Computed values

Ac4Br2NiRh (P2/m, no. 10) by r²SCAN+rVV10 -> formation energy -1.1 eV per atom
NbZn5 (Cmmm, no. 65) by r2SCAN meta-GGA -> formation energy -0.1 eV per atom
LaMn2Al9 (P6/mmm) by r2SCAN meta-GGA -> formation energy -0.2 eV per atom
I12K4OTi4 (Cm, no. 8) by r²SCAN+U+rVV10 -> formation energy -1.4 eV per atom
triniobium germanide (I-4, no. 82) by r2SCAN meta-GGA -> formation energy -0.3 eV per atom
FeKN3Np (P-1, no. 2) by r2SCAN meta-GGA -> formation energy -0.7 eV per atom
Hf2Mn5AlB2 (P4/mbm) by r2SCAN meta-GGA -> formation energy -0.4 eV per atom
Ca2Rh2Sn3Zn (Cm, no. 8) by r2SCAN meta-GGA -> formation energy -0.6 eV per atom
In2LaPt (Cmcm, no. 63) by r2SCAN meta-GGA -> formation energy -0.9 eV per atom
RuPt2Al4 (R-3m) by r2SCAN meta-GGA -> formation energy -1.0 eV per atom
CuPaSe3 (Cmcm, no. 63) by r2SCAN meta-GGA -> formation energy -1.1 eV per atom
Mg5Ag (Cm) by r2SCAN meta-GGA -> formation energy -0.1 eV per atom